Simulation summary

bare monoclinic HfO2(-111), Cl atom (bonded to Hf of the surface) of the adsorbed product of the step SiMe3Cl → SiMe3* + Cl*, coverage 0.76 per nm² | PBEsol ΔSCF on r²SCAN+rVV10 geometries (remark: its lab check passed, but had no case like this; the product may have lower forms) | Cl 2p3/2 XPS peak position on a binding-energy scale zeroed at the adsorbate-free surface's vacuum level and calibrated with one measured line 202.82 eV
Si(100)-(2×1), with one NH2 and one H on each dimer, and every NH2 on the same side of the row, Cl atom (in Cl3Hf; bonded to Hf; one of 3 alike) of the adsorbed product of the step N-H* + HfCl4 → N-HfCl3* + HCl, coverage 0.85 per nm² | HSE06 ΔSCF on r²SCAN+rVV10 geometries (remark: its lab check passed, but had no case like this; the product may have lower forms) | Cl 2p3/2 XPS peak position on a binding-energy scale zeroed at the adsorbate-free surface's vacuum level and calibrated with one measured line 202.60 eV
bare Ru(0001), Cl atom (in C10H10ClHf; bonded to Hf, and to Ru of the surface) of reacted HfCp2Cl2 (split into C10H10ClHf (on Ru) and Cl (on Ru)), coverage 0.99 per nm² | PBEsol ΔSCF on r²SCAN+rVV10 geometries (remark: its lab check passed, but had no case like this; other products may be lower) | Cl 2p3/2 core-level binding energy (CLBE, Fermi-level reference, aligned to one measured peak) 199.03 eV
clean (110) surface of NiAl, Cl atom (bonded to Ni and 2 Al of the surface) of reacted PCl3 (split into P (on Al and Ni) and 3 × Cl (on Al and Ni)), coverage 1.08 per nm² | PBEsol ΔSCF on r²SCAN+rVV10 geometries (remark: its lab check passed, but had no case like this; other products may be lower) | Cl 2p3/2 core-level binding energy (CLBE, Fermi-level reference, aligned to one measured peak) 198.89 eV